| Formula | Space group | Functional | Remark | Energy of formation [eV per atom] | observed |
|---|---|---|---|---|---|
| Zr2S2SeTe | P3m1 | PBE | doubtful: it includes the strain energy of another functional's geometry | -1.37 | - |
| tetragonal ZrVCoSi₂ | #119 | PBEsol | - | -0.62 | - |
| tetragonal KYZr₂O₆ | #123 | SCAN | doubtful: it includes the strain energy of another functional's geometry | -3.46 | - |
| trigonal Pb₃HfZrTiO₉ | #156 | r2SCAN+rVV10 | doubtful: it includes the strain energy of another functional's geometry | -2.78 | - |
| La2FeZrS6 | Fm-3m | SevenNet-0 (machine-learned potential) | - | -1.38 | - |
| hexagonal Na₃P | - | PBE | - | -0.35 | formation enthalpy = -32 kcal/mol (Na3As type) |
| SrPbSn2O6 | I-42m | r²SCAN | - | -2.06 | - |
| rhombohedral ordered Cd₀.₆₂₅Zn₀.₃₇₅S₀.₈₇₅Se₀.₁₂₅ | #160 | PET-MAD-S 1.6 (machine-learned potential) | - | -0.86 | - |
| cubic MnS₂ | #205 | SevenNet-l3i5 (machine-learned potential) | - | -0.46 | MnS2 (hauserite, Pa-3): formation enthalpy = -223.8 kJ/mol, or -0.7732 eV/atom (298.15 K) |
| tetragonal Ga₃As₂Sb | #119 | PET-MAD-S 1.6 (machine-learned potential) | - | -0.35 | - |
| monoclinic LuInSi₂O₇ | #5 | MACE-MPA-0+D3(BJ) (machine-learned potential) | - | -2.99 | - |
| Sc2InGaN4 | R-3m | PBE | doubtful: it includes the strain energy of another functional's geometry | -0.82 | - |
| tetragonal YCoGa₅ | #123 | PBE | - | -0.47 | - |
| hexagonal HfSiO₄ | #186 | AM05 | doubtful: it includes the strain energy of another functional's geometry | -2.97 | HfSiO4 (hafnon (zircon structure), I41/amd): formation enthalpy = -2050.6 kJ/mol (298 K, drop solution calorimetry) |
| orthorhombic BaPbTi₂O₆ | #44 | RPBE | doubtful: it includes the strain energy of another functional's geometry | -2.50 | - |
| MnPtNi6 | P4/mmm | SevenNet-l3i5 (machine-learned potential) | - | -0.07 | - |